Calculated properties

NiCo2(AsO4)2 in C2/m
functional: r2SCAN+U
maximum on-site magnetic moment: 2.62 Bohr magnetons
saturation magnetisation μ_0M_s: 0.00 T
magnetic energy difference ΔE = E_other − EFM (lowest-energy other order): -7 meV per magnetic atom

orthorhombic AgHgAl2SbTe3 in #25
functional: DFT-r2SCAN
formation energy per atom: -0.31 eV per atom